When monolayer PtS2 on a polar monolayer of CuBiP2S6 (√3×√3 on 1×1 cells, rotated by 30°, the polar layer strained to fit, as the polar layer's dipole switches from away from PtS2 to toward it) is calculated with HSE06-D3(BJ) on r²SCAN+rVV10 geometries (remark: not checked against measurements; probably too large, from the D3 term), the area-normalised change in total energy is -3.29 meV/Å^2. When the PtS2/Al2Te3 heterobilayer with polar α-In2Se3-type Al2Te3 (switching-induced change, dipole away from PtS2 to toward PtS2, 2×2/√3×√3R30° cell, polar layer strained) is calculated with r²SCAN+rVV10 (remark: not checked against measurements; rough, as the gap is nearly or fully closed), the area-normalised change in total energy is 0.36 meV/Å^2, the ESP step change (top-side vacuum minus bottom-side vacuum) is 2.764 V, the conduction-band offset shift Δ[Ec(PtS2) − Ec(polar layer)] is -1.415 eV and the change in the atom-averaged electrostatic potential difference V(PtS2) − V(polar layer) is 1.338 V. We ran rev-vdW-DF2 on a single sheet of AlSe in the GaSe structure type on a polar single sheet of Ga2Se3 in the α-In2Se3 structure type (1×1 on 1×1 cells, the polar layer strained to fit, as the polar layer's dipole switches from away from GaSe-type AlSe to toward it) (remark: not checked against measurements; sensitive to the choice of valence shells) and found that its area-normalised change in total energy is 0.92 meV/Å^2. We ran HSE06-D3(BJ) on r²SCAN+rVV10 geometries on monolayer HfS2 supported by a polar CuInP2Se6 monolayer ((√3×√3)R30° on (1×1) supercells, strain on the polar layer, polarization reversed from away from HfS2 to toward HfS2) (remark: not checked against measurements; probably too large, from the D3 term) and found that its area-normalised change in total energy is -2.17 meV/Å^2.